Calculated properties

With PBEsol ΔSCF on r²SCAN+rVV10 geometries, we obtain for a C atom (bonded to 2 H and 2 C; one of 2 alike) of intact adsorbed BuNH2 on H-covered Ru(0001) (θ = 1 ML, fcc sites) (surface coverage 0.99 nm⁻²) (remark: its lab check passed, but had no case like this; the hole is probably overscreened in this small cell) a C 1s binding energy (referenced to the Fermi level, calibrated to one measured line) of 284.84 eV.
Calculations on a C atom (in C6H18N3O3Sn; bonded to 3 H and N; one of 5 alike) of the adsorbed product of the step O-Sn(NMe2)3* + O3 → O-Sn(NMe2)2(NMeCH2-OOOH)* (earlier: Sn(NMe2)4 binds at O-H and loses NMe2 as HNMe2) on (101) surface of α-cristobalite SiO2 with a single-silanol density of 4.9 nm⁻² (surface coverage 0.61 nm⁻²) with PBEsol ΔSCF on r²SCAN+rVV10 geometries (remark: its lab check passed, but had no case like this; the product may have lower forms) yield a C 1s core-electron binding energy (CEBE) from the adsorbate-free substrate's vacuum level on a scale anchored to one measured line of 291.29 eV.
Calculations on a C atom (in C9H24HfN3O3; bonded to 3 H and N; one of 3 alike) of the adsorbed product of the step O-Hf(NEtMe)3* + O3 → O-Hf(NEtMe)2(NMeCHMe-OOOH)* (earlier: Hf(NEtMe)4 binds at O-H and loses NEtMe as HNEtMe) on HfO2(-111) (monoclinic, hydroxylated, 2.3 terminal OH nm⁻² + 2.3 bridging OH nm⁻²) (surface coverage 0.76 nm⁻²) with r²SCAN ΔSCF on r²SCAN+rVV10 geometries (remark: its lab check passed, but had no case like this; the product may have lower forms) yield a C 1s core-electron binding energy (CEBE) from the adsorbate-free substrate's vacuum level on a scale anchored to one measured line of 290.80 eV.
With HSE06 ΔSCF on r²SCAN+rVV10 geometries, we obtain for a C atom (bonded to 3 H and N; one of 6 alike) of intact adsorbed SiH(NMe2)3 on pristine (0001) facet of α-phase Al2O3 (surface coverage 0.73 nm⁻²) (remark: its lab check passed, but had no case like this) a C 1s core-electron binding energy (CEBE) from the adsorbate-free substrate's vacuum level on a scale anchored to one measured line of 291.53 eV.